First-principles data

HSE06 on r²SCAN geometries run on low-density non-crystalline InGaZnO4 (mass density 4.75 g/cm³), Ga atom (bonded to 4 O; 3.67 Å from the defect) at an O vacancy (charge 0; the missing O was bonded to 2 In and 1 Ga; nearest metals In at 1.5 Å, Ga at 1.9 Å, Zn at 3.0 Å, In at 3.1 Å and Ga at 3.4 Å) (remark: such values missed their lab check; a learned potential made the glass; includes a lasting rearrangement of the glass) finished: ⁷¹Ga C_Q = -24.3 MHz
r²SCAN run on a-Ga2O3, Ga atom (neighbours O at 1.83, 1.86 and 1.87 Å; H at 1.55 Å; nearest metal Ga at 3.04 Å; 1.55 Å from the defect) at an O vacancy holding one H (charge -1; as H on metal; the missing O was bonded to 3 Ga; nearest metals Ga at 1.3 Å, Ga at 1.6 Å, Ga at 2.6 Å, Ga at 3.5 Å and Ga at 3.5 Å) (remark: such values missed their lab check; a learned potential made the glass; metals trap two of the electrons, and in HSE06 such forms are almost never as stable as charge +1) finished: ⁷¹Ga C_Q = 15.1 MHz, quadrupolar asymmetry parameter η_Q = 0.88